r2SCAN+rVV10 run on hydroxylated β-Ga2O3(010) bearing 5.8 terminal and 5.8 bridging OH groups per nm², reaction O-H* + ZnEt2 → O-ZnEt* + C2H6 (first ligand exchange), 1.37 nm² cell finished: E_HOMO (slab, vs. vacuum, after reaction, any gas product removed) = -5.86 eV, slab ε_LUMO referenced to the vacuum level (after the step, any evolved gas removed) = -3.58 eV, outward dipole of the supercell after the reaction and removal of any gaseous by-product, minus that of the pre-reaction surface = -0.06 e Å
r2SCAN+rVV10 run on bare In0.5Ga0.5As(110), etch step (*AsH)(*Cl)GaCl2 → the surface without it + GaCl3(g) (GaCl3 leaving; once the site has reacted with 3 HCl), 1.46 nm² cell (remark: its k-points omit Γ, so the gap may be too wide; the alloy is an ordered stand-in) finished: E_HOMO (slab, before reaction, vs. vacuum) = -5.94 eV, pre-reaction lowest unoccupied energy level of the slab with respect to vacuum = -4.26 eV, highest occupied eigenvalue of the reacted slab, referenced to the vacuum level, with no gas-phase products present = -5.13 eV, position of the slab's lowest empty electronic level after the step and loss of any gaseous product (vacuum level set to zero) = -3.48 eV
r2SCAN+rVV10 run on Si(111), with one OH on each top Si atom, reaction O-H* + Ti(NMe2)4 → O-Ti(NMe2)3* + HNMe2 (first ligand exchange), 1.15 nm² cell (remark: its k-points omit Γ, so the gap may be too wide) finished: pre-reaction HOMO level of the slab relative to E_vac = -4.56 eV, lowest unoccupied energy level of the starting slab with respect to vacuum = -3.25 eV, E_HOMO (slab, vs. vacuum, after reaction, any gas product removed) = -4.19 eV, slab ε_LUMO referenced to the vacuum level (after the step, any evolved gas removed) = -2.89 eV
r2SCAN+rVV10 run on hydroxylated m-HfO2(-111) slab carrying 2.3 terminal OH and 2.3 bridging OH groups per square nanometre, reaction O-H* + AlHMe2 → O-AlMe2* + H2 (first ligand exchange), 1.31 nm² cell finished: pre-reaction HOMO level of the slab relative to E_vac = -7.02 eV, lowest unoccupied energy level of the starting slab with respect to vacuum = -2.18 eV, E_HOMO (slab, vs. vacuum, after reaction, any gas product removed) = -6.56 eV, slab ε_LUMO referenced to the vacuum level (after the step, any evolved gas removed) = -2.21 eV
r2SCAN+rVV10 run on β-Si3N4(0001) with 6.0 NH2 and 6.0 NH per nm², etch step (*N)2(*NH)Si(OCH3) + H2O(g) → (*N)2(*NH)Si(OH) + CH3OH(g) (H2O replacing OCH3), 1.50 nm² cell finished: highest occupied eigenvalue of the reacted slab, referenced to the vacuum level, with no gas-phase products present = -4.49 eV, position of the slab's lowest empty electronic level after the step and loss of any gaseous product (vacuum level set to zero) = -0.58 eV, Δμ⊥ per cell (outward positive, post-step minus pre-step surface, any gas product gone) = -0.16 e Å
r2SCAN+rVV10 run on Ge(100)-(2×1), with one H on each dimer atom, etch step (*Ge)2(*GeH)Ge(NH2) + HCl(g) → (*Ge)2GeCl(NH2) + *GeH2 (HCl breaking the Ge-Ge dimer bond), 1.28 nm² cell (remark: its k-points omit Γ, so the gap may be too wide) finished: E_HOMO (slab, before reaction, vs. vacuum) = -4.74 eV, pre-reaction lowest unoccupied energy level of the slab with respect to vacuum = -3.35 eV
r2SCAN+rVV10 run on a-SiO2 surface at a coverage of 4.1 F nm⁻², etch step (*O)SiF3 + H(g) → *OH + SiF3(g) (H• breaking the last Si-O back bond, from the O side; once the site has reacted with 1 HF), at a site with one Si that starts bonded to F at 1.56, F at 1.57, F at 1.57 and O at 1.61 Å, whose 1.61 Å bond breaks, 1.45 nm² cell (remark: one edge is a state of the slab's back; one patch of a glass that a learned potential made; one site of one small amorphous model; the surface is metastable, as it has a lower form) finished: E_HOMO (slab, before reaction, vs. vacuum) = -8.87 eV, pre-reaction lowest unoccupied energy level of the slab with respect to vacuum = -2.41 eV, highest occupied eigenvalue of the reacted slab, referenced to the vacuum level, with no gas-phase products present = -8.94 eV, position of the slab's lowest empty electronic level after the step and loss of any gaseous product (vacuum level set to zero) = -2.52 eV
r2SCAN+rVV10 run on Si0.5Ge0.5(100)-(2×1), with one Cl on each dimer atom, etch step (*Ge)(*Si)GeCl2 + HCl(g) → (*Ge)GeCl3 + *SiH (HCl breaking the Ge-Si back bond; once the site has reacted with 1 HCl), at the Ge that starts bonded to Cl at 2.17, Cl at 2.18, Si at 2.41 and Ge at 2.45 Å, whose 2.41 Å bond breaks, 1.22 nm² cell (remark: includes the strain of a crowded layer; its k-points omit Γ, so the gap may be too wide; one random arrangement of the alloy) finished: E_HOMO (slab, before reaction, vs. vacuum) = -6.32 eV, pre-reaction lowest unoccupied energy level of the slab with respect to vacuum = -4.79 eV
r2SCAN+rVV10 run on hydroxylated wurtzite ZnO(0001), with 5.6 bridging OH per nm², reaction O-H* + InCl3 → O-InCl2* + HCl (first ligand exchange), 1.08 nm² cell (remark: the polar slab has an unscreened field) finished: pre-reaction HOMO level of the slab relative to E_vac = -4.21 eV, lowest unoccupied energy level of the starting slab with respect to vacuum = -2.68 eV, E_HOMO (slab, vs. vacuum, after reaction, any gas product removed) = -5.86 eV, slab ε_LUMO referenced to the vacuum level (after the step, any evolved gas removed) = -4.29 eV
r2SCAN+rVV10 run on fluorinated (111) surface of bixbyite Y2O3 bearing 3.1 bridging fluorine atoms per square nanometer, etch step *YF + HCl(g) → *YF-Cl + H (on 1 O), where Cl is shared with Y and Y (HCl splitting its H-Cl bond), at a site with one Y that starts bonded to O at 2.21, O at 2.27, O at 2.30, O at 2.32, O at 2.34 and F at 2.40 Å, 1.94 nm² cell finished: E_HOMO (slab, before reaction, vs. vacuum) = -6.08 eV, pre-reaction lowest unoccupied energy level of the slab with respect to vacuum = -1.84 eV, change in the slab's outward dipole per simulation cell from the unreacted surface to the products before desorption = -0.29 e Å
r2SCAN+rVV10 run on AlAs(110) (clean surface), reaction As4(g) → As4* (adsorption of a growth species), 1.36 nm² cell (remark: its k-points omit Γ, so the gap may be too wide) finished: HOMO energy of the slab before adsorption vs. vacuum = -5.81 eV, lowest unoccupied level of the slab before adsorption, relative to vacuum = -3.96 eV, slab HOMO level with the molecule adsorbed, relative to the vacuum level = -5.29 eV, LUMO level of the slab with the molecule adsorbed (vacuum level = 0) = -3.51 eV
r2SCAN+rVV10 run on H-covered 4H-SiC(11-20), reaction AlCH3(g) + H* → AlH(CH3)* (insertion in a surface bond) at a surface Si atom, 1.07 nm² cell (remark: its k-points omit Γ, so the gap may be too wide) finished: pre-reaction HOMO level of the slab relative to E_vac = -5.60 eV, lowest unoccupied energy level of the starting slab with respect to vacuum = -1.64 eV
r2SCAN+rVV10 run on α-Al2O3(0001) hydroxylated to 15.3 bridging OH/nm², reaction O-H* + AlMe2Cl → O-AlMe2* + HCl (first ligand exchange), 1.37 nm² cell finished: pre-reaction HOMO level of the slab relative to E_vac = -5.57 eV, lowest unoccupied energy level of the starting slab with respect to vacuum = -0.59 eV, E_HOMO (slab, vs. vacuum, after reaction, any gas product removed) = -5.52 eV, slab ε_LUMO referenced to the vacuum level (after the step, any evolved gas removed) = -1.18 eV
r2SCAN+rVV10 run on 1L-MoS2 after adsorption of 1.4 H/nm², 1.40 nm² cell finished: energy of the slab's highest occupied electronic state, with the vacuum level at zero = -5.32 eV, slab EC relative to the vacuum level = -4.21 eV
r2SCAN+rVV10 run on diamond(110) surface, elsewhere covered by H, reaction PH2* → PH* + H* (decomposition of an adsorbed fragment; the group's H moves to a surface C atom that is bonded to its site) at two bonded surface atoms (C-PH2 and bare C), 1.07 nm² cell (remark: its k-points omit Γ, so the gap may be too wide) finished: pre-reaction HOMO level of the slab relative to E_vac = -3.90 eV, lowest unoccupied energy level of the starting slab with respect to vacuum = -1.63 eV
r2SCAN+rVV10 run on GaN(10-10) surface with one terminal Ga-F bond per top-layer Ga and one terminal N-H bond per top-layer N, etch step *Ga + *NH + HF(g) + H2O(g) → *Ga-F + *NH-H + H2O(g) (HF splitting its H-F bond over Ga and NH, with H2O as the proton's relay), 0.99 nm² cell (remark: the product has a lower form) finished: highest occupied eigenvalue of the reacted slab, referenced to the vacuum level, with no gas-phase products present = -8.35 eV, position of the slab's lowest empty electronic level after the step and loss of any gaseous product (vacuum level set to zero) = -5.45 eV, Δμ⊥ per cell (outward positive, post-step minus pre-step surface, any gas product gone) = -0.14 e Å
r2SCAN+rVV10 run on fluorinated bixbyite-phase In2O3(111), surface F density 10.1 nm⁻², etch step *InF4 + HCl(g) → *InF4-Cl + H (on 1 F) (HCl splitting its H-Cl bond), 1.78 nm² cell (remark: one edge is a state of the slab's back; the surface has many forms, and lower ones may exist) finished: E_HOMO (slab, before reaction, vs. vacuum) = -7.67 eV, pre-reaction lowest unoccupied energy level of the slab with respect to vacuum = -6.16 eV
r2SCAN+rVV10 run on amorphous Si2N2O terminated with 1.7 NH2, 3.4 OH and 3.4 NH groups per nm², etch step (*NH)(*O)SiF2 + HF(g) + H2O(g) → (*NH)SiF3 + *OH + H2O(g) (HF breaking the Si-O back bond, with H2O as the proton's relay; once the site has reacted with 1 HF), at the Si that starts bonded to F at 1.58, F at 1.60, O at 1.62 and N at 1.68 Å, whose 1.62 Å bond breaks, 1.18 nm² cell (remark: its edge-sharing tetrahedra may be unusually reactive; one patch of a glass that a learned potential made; one site of one small amorphous model; the surface is metastable, as it has a lower form) finished: highest occupied eigenvalue of the reacted slab, referenced to the vacuum level, with no gas-phase products present = -6.08 eV, position of the slab's lowest empty electronic level after the step and loss of any gaseous product (vacuum level set to zero) = -1.66 eV, Δμ⊥ per cell (outward positive, post-step minus pre-step surface, any gas product gone) = -0.36 e Å
r2SCAN+rVV10 run on clean GaP(001) (2×4) surface reconstructed with mixed dimers, reaction AsH2C(CH3)3(g) → AsHC(CH3)3* + H* (dissociative adsorption; AsHC(CH3)3 goes to the Ga atom and H to the P atom) at the two atoms of one dimer (bare Ga and bare P), 2.36 nm² cell (remark: its k-points omit Γ, so the gap may be too wide) finished: pre-reaction HOMO level of the slab relative to E_vac = -4.89 eV, lowest unoccupied energy level of the starting slab with respect to vacuum = -3.41 eV
r2SCAN+rVV10 run on AlN(11-20) (clean surface), neutral Sb atom on N's site, 1.07 nm² cell (remark: includes a rearrangement of the surface; its k-points omit Γ, so the gap may be too wide) finished: highest occupied level of the slab (with Sb in the third atomic layer, relative to vacuum) = -4.85 eV, lowest unoccupied level of the slab (with Sb in the third atomic layer, relative to vacuum) = -2.24 eV, highest occupied level of the slab (with Sb in the fourth atomic layer, relative to vacuum) = -4.71 eV, lowest unoccupied level of the slab (with Sb in the fourth atomic layer, relative to vacuum) = -2.07 eV
r2SCAN+rVV10 run on otherwise H-covered AlN(0001), reaction H2O(g) + C2H5* → OH* + C2H6(g) (exchange with a surface group; the molecule's H atom bonds to the surface group's C atom, and the rest of the molecule stays on the surface) at a surface Al atom, H on three top atoms in four, a neighbouring Al bears H, 1.00 nm² cell (remark: its k-points omit Γ, so the gap may be too wide; the surface rearranged as it relaxed) finished: pre-reaction HOMO level of the slab relative to E_vac = -7.32 eV, lowest unoccupied energy level of the starting slab with respect to vacuum = -3.37 eV, E_HOMO (slab, vs. vacuum, after reaction, any gas product removed) = -7.69 eV
r2SCAN+rVV10 run on H-covered Si(001)-2×1, strained by −3.0% in its plane, neutral N atom on Si's site, 2.22 nm² cell (remark: its k-points omit Γ, so the gap may be too wide) finished: highest occupied level of the slab (with N in the top atomic layer, without that site's H, relative to vacuum) = -4.89 eV, lowest unoccupied level of the slab (with N in the top atomic layer, without that site's H, relative to vacuum) = -3.76 eV
r2SCAN+rVV10 run on clean InP(110), reaction Zn(C2H5)2(g) → ZnC2H5* + C2H5* (dissociative adsorption; ZnC2H5 goes to the P atom and C2H5 to the In atom) at two top atoms that face each other across a trough (bare In and bare P), 1.47 nm² cell (remark: its k-points omit Γ, so the gap may be too wide) finished: pre-reaction HOMO level of the slab relative to E_vac = -5.61 eV, lowest unoccupied energy level of the starting slab with respect to vacuum = -3.66 eV
r2SCAN+rVV10 run on hydroxylated m-ZrO2(-111) with 2.3 terminal OH, 2.3 bridging OH and 2.3 H2O per nm², reaction O-H* + TiCl4 → O-TiCl3* + HCl (first ligand exchange), 1.33 nm² cell (remark: other bonds change too) finished: E_HOMO (slab, vs. vacuum, after reaction, any gas product removed) = -7.39 eV, slab ε_LUMO referenced to the vacuum level (after the step, any evolved gas removed) = -4.09 eV, outward dipole of the supercell after the reaction and removal of any gaseous by-product, minus that of the pre-reaction surface = -0.56 e Å
r2SCAN+rVV10 run on bare AlN(0001) with a (2×2) Al adatom reconstruction, neutral P atom on N's site, 1.00 nm² cell (remark: its k-points omit Γ, so the gap may be too wide) finished: highest occupied state of the slab with P in the second atomic layer, with respect to vacuum = -4.21 eV, lowest unoccupied state of the slab with P in the second layer from the surface, relative to E_vac = -3.03 eV